DFT results

[LDA] perovskite CaTiO3 with 1 Pb for Ca in 8 formula units, stress-free (remark: not checked against measurements; the perovskite cell's tilts and polarity may come from its cation order): excess energy over a mechanical mixture of 0.875 perovskite CaTiO3 and 0.125 perovskite PbTiO3 = 50.2 meV per formula unit